Simulation summary

Task: estimate the r²SCAN+rVV10 result for a Ru atom (in O4Ru; bonded to 4 O) of reacted RuO4 (turned into CH3O4Ru (with CH3 from the slab, on Si)) on amorphous SiO2 bearing 4.1 silicon-bound CH3 groups per square nanometer (θ = 0.69 nm⁻²) (remark: one small patch, and a learned potential made the glass; other products may be lower).
Answer: smallest bond length d(Ru–O) 1.67 Å, longest Ru–O bond length 1.91 Å and vertical position with respect to the top non-H surface atom prior to adsorption 1.1 Å